Simulation summary

TiO₂(110) (rutile, initially clean) + 3.5 HBr(ads) per nm², 1.15 nm² cell by HSE06//r2SCAN+rVV10 (remark: sensitive to the slab's thickness) -> vacuum-referenced VBM of the slab's upper half -7.68 eV, E_CBM − E_vac for the slab's top half -5.29 eV
HF/β-Ga₂O₃(010) (reconstructed, initially bare, HF coverage 0.7 nm⁻²), 1.37 nm² cell by HSE06//r2SCAN+rVV10 (remark: a rebuilt layer, which a real surface needn't reach) -> vacuum-referenced VBM of the slab's upper half -8.08 eV, E_CBM − E_vac for the slab's top half -4.12 eV
AlN(101̄0) from a bare start, with 4.3 N per nm² substituted, each by 3 Cl, 0.93 nm² cell by r2SCAN+rVV10 (remark: a rebuilt layer, which a real surface needn't reach) -> vacuum-referenced VBM of the slab's upper half -7.34 eV, E_CBM − E_vac for the slab's top half -3.22 eV
rearranged OH-terminated amorphous InGaZnO₄ after adsorption of 3.4 HF/nm², 1.16 nm² cell by HSE06//r2SCAN+rVV10 (remark: a rebuilt layer, which a real surface needn't reach; one patch of a glass that a learned potential made) -> vacuum-referenced VBM of the slab's upper half -7.90 eV, E_CBM − E_vac for the slab's top half -3.59 eV